At the HSE06 level, B substituting for Ge or Si at the Ge/Si(001) heterointerface (1.69×10¹⁴ per cm²) shows an energy relative to the main interface site (in place of Si, in the interior of Si) of 0.39 eV, an energy relative to the main interface site (in place of Ge, in the first atomic layer of Ge) of 0.00 eV, an energy relative to the main interface site (in place of Ge, in the second atomic layer of Ge) of 0.04 eV and an energy relative to the main interface site (in place of Ge, in the interior of Ge) of -0.13 eV.
At the HSE06 level, SiO2 layer on 4H-SiC(0001) with Si replaced by V at the interface (1.74×10¹⁴ per cm²) (remark: energies inside the oxide are probably several eV too high; an idealized interface; this method failed its lab check) shows an energy relative to the main interface site (in place of Si, in the interior of 4H-SiC) of 0.84 eV, an energy relative to the main interface site (in place of Si, in the first atomic layer of 4H-SiC) of 0.00 eV and an energy relative to the main interface site (in place of Si, in the interior of SiO2) of 0.69 eV.
According to r2SCAN, SiO2 layer on 4H-SiC(0001) with C replaced by N at the interface (1.74×10¹⁴ per cm²) (remark: a nearly equal site gives another shift; a lone dopant may differ; an idealized interface; this method failed its lab check) has an energy relative to the main interface site (in place of C, in the interior of 4H-SiC) of 0.08 eV, an energy relative to the main interface site (in place of C, in the sixth atomic layer of 4H-SiC) of 0.05 eV, an energy relative to the main interface site (in place of C, in the fourth atomic layer of 4H-SiC) of 0.03 eV and an energy relative to the main interface site (in place of C, in the second atomic layer of 4H-SiC) of 0.00 eV.
According to r2SCAN, untwinned (type-A) CoSi2(111)/Si(111) heterointerface with Al atoms occupying Si sites (1.95×10¹⁴ per cm²) (remark: the contact is strongly strained; an idealized interface; this method failed its lab check) has an energy relative to the main interface site (in place of Si, in the third atomic layer of CoSi2) of 0.29 eV and an energy relative to the main interface site (in place of Si, in the interior of CoSi2) of 0.50 eV.
According to r2SCAN, Se in place of N at the interface of Pd(001) on GaN(0001) (1.42×10¹⁴ per cm²) (remark: a lone dopant may differ; an idealized interface; this method failed its lab check on Si and Ge) has an energy relative to the main interface site (in place of N, in the interior of GaN) of 2.40 eV, an energy relative to the main interface site (in place of N, in the sixth atomic layer of GaN) of 1.81 eV, an energy relative to the main interface site (in place of N, in the fourth atomic layer of GaN) of 1.34 eV and an energy relative to the main interface site (in place of N, in the second atomic layer of GaN) of 0.00 eV.
According to r2SCAN, Sn in place of Ge at the interface of NiGe(101) on Ge(111) (1.79×10¹⁴ per cm²) (remark: an idealized interface; this method failed its lab check) has an energy relative to the main interface site (in place of Ge, in the interior of Ge) of 0.53 eV, an energy relative to the main interface site (in place of Ge, in the sixth atomic layer of Ge) of 0.51 eV, an energy relative to the main interface site (in place of Ge, in the third atomic layer of Ge) of 0.43 eV, an energy relative to the main interface site (in place of Ge, in the first atomic layer of Ge) of 0.38 eV, an energy relative to the main interface site (in place of Ge, in the first atomic layer of NiGe) of 0.00 eV and an energy relative to the main interface site (in place of Ge, in the third atomic layer of NiGe) of 0.20 eV.
According to HSE06, Ge in place of Si at the interface of NiSi(101) on Si(111) (1.95×10¹⁴ per cm²) (remark: an idealized interface; the same calculation in r2SCAN failed its lab check) has an energy relative to the main interface site (in place of Si, in the interior of Si) of 0.04 eV, an energy relative to the main interface site (in place of Si, in the third atomic layer of Si) of 0.02 eV, an energy relative to the main interface site (in place of Si, in the second atomic layer of Si) of 0.00 eV, an energy relative to the main interface site (in place of Si, in the first atomic layer of Si) of 0.00 eV and an energy relative to the main interface site (in place of Si, in the interior of NiSi) of 0.40 eV.
At the r2SCAN level, tin substituted for germanium or silicon at the interface of Si0.5Ge0.5 grown on Si(001) (1.69×10¹⁴ per cm²) (remark: the alloy is an ordered stand-in) shows an energy relative to the main interface site (in place of Ge, in the interior of Si0.5Ge0.5) of 0.02 eV and an energy relative to the main interface site (in place of Si, in the interior of Si0.5Ge0.5) of 0.01 eV.